{"compound": "TlCs2IBr2", "space_group": "I4/mmm, No. 139", "method": "r2SCAN+rVV10 shifted to the HSE06 gap", "index of refraction at 589 nm for light polarized perpendicular to the c-axis": 1.97, "refractive index n in the crystallographic c direction at λ = 589 nm": 1.87}
{"compound": "TaBaSbO6", "space_group": "P-31c, No. 163", "method": "r2SCAN shifted to the HSE06 gap", "index of refraction at 589 nm for light polarized perpendicular to the c-axis": 1.92, "refractive index n in the crystallographic c direction at λ = 589 nm": 1.84}
{"compound": "K2Na2P4O12·2H2O", "space_group": "P-1, No. 2", "method": "r2SCAN shifted to the HSE06 gap", "refractive index for 589 nm light polarised at an angle of 35° to the a-axis": 1.50, "589 nm refractive index along an indicatrix axis inclined at 30° to b": 1.51, "index of refraction at 589 nm for light polarized 12° from the c-axis": 1.52}
{"compound": "La2HCl3", "space_group": "C2/m", "method": "r2SCAN+rVV10 shifted to the HSE06 gap", "refractive index at 589 nm for light polarized along b": 2.22, "a-axis refractive index at 589 nm": 1.95, "refractive index n for 589 nm light polarised normal to (001)": 2.38}
{"compound": "InSrKAs2", "space_group": "C2/m, No. 12", "method": "r2SCAN+rVV10 shifted to the HSE06 gap", "refractive index at 589 nm for light polarized along b": 3.09, "refractive index for 589 nm light polarised at an angle of 11° to the a-axis": 3.23, "index of refraction at 589 nm for light polarized 18° from the c-axis": 3.29}
{"compound": "InMgBiCl6", "space_group": "P-31c, No. 163", "method": "r2SCAN shifted to the HSE06 gap with spin–orbit coupling", "index of refraction at 589 nm for light polarized perpendicular to the c-axis": 2.14, "refractive index n in the crystallographic c direction at λ = 589 nm": 2.12}
{"compound": "Rb3Fr2AtO6", "space_group": "C2/m, No. 12", "method": "r2SCAN shifted to the HSE06 gap", "a-axis refractive index at 589 nm": 1.87, "refractive index at 589 nm for light polarized along b": 1.91, "refractive index n for 589 nm light polarised normal to (001)": 1.92}
{"compound": "SnCe2Cs2Se6", "space_group": "C2/m, No. 12", "method": "r2SCAN+rVV10 shifted to the HSE06 gap", "refractive index at 589 nm nearly normal to the ab plane": 2.50, "refractive index at 589 nm for light polarized along b": 2.67, "refractive index for 589 nm light polarised at an angle of 5° to the a-axis": 2.71}
{"compound": "ScCuSrS3", "space_group": "P21/m, No. 11", "method": "r2SCAN shifted to the HSE06 gap", "refractive index for 589 nm light polarised at an angle of 30° to the a-axis": 2.55, "refractive index at 589 nm for light polarized along b": 2.71, "index of refraction at 589 nm for light polarized 46° from the c-axis": 2.85}
{"compound": "Fr2HCl", "space_group": "R-3m", "method": "r2SCAN+rVV10 shifted to the HSE06 gap", "index of refraction at 589 nm for light polarized perpendicular to the c-axis": 1.72, "refractive index n in the crystallographic c direction at λ = 589 nm": 1.73}
{"compound": "MgPbCa2Te4", "space_group": "P2/m, No. 10", "method": "r2SCAN shifted to the HSE06 gap with spin–orbit coupling", "refractive index for 589 nm light polarised at an angle of 3° to the a-axis": 3.34, "refractive index at 589 nm nearly normal to the ab plane": 3.52, "refractive index at 589 nm for light polarized along b": 3.70}
{"compound": "Ag2ZnC2O6", "space_group": "R-3, No. 148", "method": "r2SCAN shifted to the HSE06 gap", "index of refraction at 589 nm for light polarized perpendicular to the c-axis": 1.95, "refractive index n in the crystallographic c direction at λ = 589 nm": 1.74}
{"compound": "ZnGeN2", "space_group": "I-42d, No. 122", "method": "r2SCAN shifted to the HSE06 gap", "index of refraction at 589 nm for light polarized perpendicular to the c-axis": 2.33, "refractive index n in the crystallographic c direction at λ = 589 nm": 2.34, "observed": "ZnGeN2 (Pna21): refractive index = 2.34 (film, at 632.8 nm, in the basal plane, TM guided mode, assumed to be n_y), refractive index = 2.46 (film, at 632.8 nm, along c, ellipsometry)"}
{"compound": "ZnCm6Si2S14", "space_group": "P3, No. 143", "method": "r2SCAN shifted to the HSE06 gap", "index of refraction at 589 nm for light polarized perpendicular to the c-axis": 2.77, "refractive index n in the crystallographic c direction at λ = 589 nm": 2.75}
{"compound": "CsRb2Au3P2", "space_group": "R-3m", "method": "r2SCAN+rVV10 shifted to the HSE06 gap", "index of refraction at 589 nm for light polarized perpendicular to the c-axis": 3.48, "refractive index n in the crystallographic c direction at λ = 589 nm": 2.91}
{"compound": "Ca2BN2Cl", "space_group": "Pnma", "method": "r2SCAN shifted to the HSE06 gap", "a-axis refractive index at 589 nm": 1.88, "refractive index at 589 nm for light polarized along b": 1.85, "refractive index n in the crystallographic c direction at λ = 589 nm": 2.02}